According to PBEsol, C diffusion along the Σ11 (332)[1-10] symmetric tilt grain boundary in bcc Mo (remark: the same calculation in r2SCAN missed its lab check) has a migration barrier of the interstitial C (along [1-10]) of 2.25 eV and a migration barrier of the interstitial C (along [11-3]) of 1.27 eV.